Calculated properties

Compound, Symmetry, Method, Result
Rb2PaOs3O12, C2, r2SCAN, average Bader volume per Rb atom 29.5 Å^3; average Bader volume per Pa atom 15.7 Å^3; average Bader volume per Os atom 10.2 Å^3; average Bader volume per O atom 14.6 Å^3
TaW6Mo5, Immm, r2SCAN, average Bader volume per Ta atom 14.2 Å^3; average Bader volume per W atom 16.9 Å^3; average Bader volume per Mo atom 15.1 Å^3
K2TcO2F4, C2/m, r2SCAN, average Bader volume per K atom 18.5 Å^3; average Bader volume per Tc atom 8.9 Å^3; average Bader volume per O atom 15.3 Å^3; average Bader volume per F atom 14.2 Å^3
V3OF7, C222_1, r²SCAN+U, average Bader volume per V atom 8.3 Å^3; average Bader volume per O atom 17.2 Å^3; average Bader volume per F atom 14.2 Å^3
Cs4In3PuBr12, Im-3m, r²SCAN+U, average Bader volume per Cs atom 44.2 Å^3; average Bader volume per In atom 22.1 Å^3; average Bader volume per Pu atom 20.9 Å^3; average Bader volume per Br atom 42.6 Å^3
CuAu6Sn, P4/mmm, r2SCAN, average Bader volume per Cu atom 11.6 Å^3; average Bader volume per Au atom 18.6 Å^3; average Bader volume per Sn atom 17.1 Å^3
LuRh, Pm-3m, r2SCAN, average Bader volume per Lu atom 13.8 Å^3; average Bader volume per Rh atom 23.3 Å^3
La2Ir, Pnma, r2SCAN, average Bader volume per La atom 24.9 Å^3; average Bader volume per Ir atom 35.2 Å^3
LaScS3, Pnma, r2SCAN, average Bader volume per La atom 20.4 Å^3; average Bader volume per Sc atom 10.0 Å^3; average Bader volume per S atom 26.0 Å^3
Sr2Zn2O2TeS, P3m1, r2SCAN, average Bader volume per Sr atom 18.6 Å^3; average Bader volume per Zn atom 14.1 Å^3; average Bader volume per O atom 18.2 Å^3; average Bader volume per Te atom 38.7 Å^3; average Bader volume per S atom 29.8 Å^3
Cr4P3, Cmcm, r2SCAN, average Bader volume per Cr atom 10.2 Å^3; average Bader volume per P atom 18.1 Å^3
AgPb2Br5, C2/c, r²SCAN+rVV10, average Bader volume per Ag atom 19.5 Å^3; average Bader volume per Pb atom 24.3 Å^3; average Bader volume per Br atom 32.6 Å^3
olivine lithium iron arsenate, -, r²SCAN+U, average Bader volume per Li atom 3.2 Å^3; average Bader volume per Fe atom 10.1 Å^3; average Bader volume per As atom 7.6 Å^3; average Bader volume per O atom 14.4 Å^3
Hf2CoRhBi2, Pm, r2SCAN, average Bader volume per Hf atom 15.5 Å^3; average Bader volume per Co atom 16.8 Å^3; average Bader volume per Rh atom 21.9 Å^3; average Bader volume per Bi atom 26.8 Å^3
Zn4P6N12Te, I-43m, r2SCAN, average Bader volume per Zn atom 11.7 Å^3; average Bader volume per P atom 3.4 Å^3; average Bader volume per N atom 15.0 Å^3; average Bader volume per Te atom 39.4 Å^3
Hf3GeAs2, Immm, r2SCAN, average Bader volume per Hf atom 14.3 Å^3; average Bader volume per Ge atom 24.9 Å^3; average Bader volume per As atom 25.3 Å^3
Ni3In, I4/mmm, r2SCAN, average Bader volume per Ni atom 12.1 Å^3; average Bader volume per In atom 14.3 Å^3
AgV6O15, P-1, r²SCAN+U, average Bader volume per Ag atom 18.3 Å^3; average Bader volume per V atom 6.7 Å^3; average Bader volume per O atom 13.4 Å^3
BaPt6Sb4, I-42m, r2SCAN, average Bader volume per Ba atom 24.1 Å^3; average Bader volume per Pt atom 22.1 Å^3; average Bader volume per Sb atom 21.2 Å^3
Fe2IrPt9, P4/mmm, r2SCAN, average Bader volume per Fe atom 9.5 Å^3; average Bader volume per Ir atom 15.0 Å^3; average Bader volume per Pt atom 15.9 Å^3
NaCa4(BO3)3, Ama2, r2SCAN, average Bader volume per Na atom 9.2 Å^3; average Bader volume per Ca atom 11.2 Å^3; average Bader volume per B atom 1.6 Å^3; average Bader volume per O atom 14.9 Å^3
Cu5Al, Cmmm, r2SCAN, average Bader volume per Cu atom 12.8 Å^3; average Bader volume per Al atom 7.0 Å^3
YCu2, P6/mmm, r2SCAN, average Bader volume per Y atom 15.7 Å^3; average Bader volume per Cu atom 19.4 Å^3
YScPt2, P4/mmm, r2SCAN, average Bader volume per Y atom 14.3 Å^3; average Bader volume per Sc atom 10.2 Å^3; average Bader volume per Pt atom 26.5 Å^3